AuGa2LiTe4 (P-4m2, no. 115) / r2SCAN+rVV10 / modulus of rigidity (G) 15 GPa / Young modulus 40 GPa
GaGe3Li3Mo2Nb2Ru4 (Cm, no. 8) / HSE06 / atomic volume 14.2 Å³ per atom
ClInS4Sb2 (C2/m, no. 12) / r2SCAN+rVV10 / min ω_opt(Γ) 38 cm-1 / highest Γ-point phonon frequency including LO–TO splitting 348 cm-1 / mean polar phonon frequency 59 cm-1
AlGa2P3 (P3m1, no. 156) / PBEsol, with the gap widened to HSE06's / optical dielectric constant ε_∞ with the gap opened to match HSE06 9.0 / ε_static (E_g widened to the HSE06 value) 11.2
Ni2Sc2SnTe (P-4m2, no. 115), temperature: 300 / Boltzmann equation in the hybrid HSE06 / directionally averaged HSE06 κ_L at 300 K 10.9 W m-1 K-1 / κ_L along the lowest-κ direction at 300 K (HSE06, BTE) 10.76 W m-1 K-1 / ratio of largest to smallest principal lattice thermal conductivity at 300 K from the phonon Boltzmann equation at the HSE06 level 1.02 / mean relative phonon linewidth at 300 K (BTE, HSE06) 0.54 % / coherence (tunnelling) conductivity normalised to total κ_L at 300 K (HSE06 + BTE) 0.93 %
Al6Mn2Sb6Te3Zn (R3, no. 146) / r2SCAN+rVV10 / magnetization M 0.00 μB per atom
AlGa3In4 (I4/mmm, no. 139) / r2SCAN+rVV10 / atomic volume 21.6 Å³ per atom
Ga2GeN4Zn (I-42m, no. 121) / Boltzmann equation in r2SCAN / relative coherence contribution to the lattice thermal conductivity at 300 K (BTE, r2SCAN) 0.22 % / lattice thermal conductivity anisotropy κ_max/κ_min at 300 K (r2SCAN) 1 / lattice thermal conductivity along the least conductive direction at 300 K (r2SCAN) 84.71 W m-1 K-1 / mean fractional phonon linewidth ⟨Γ/ω⟩ at T = 300 K from r²SCAN 0.4 % / Tr(κ_L)/3 at 300 K from DFT (r2SCAN) and the Boltzmann transport equation 86.00 W m-1 K-1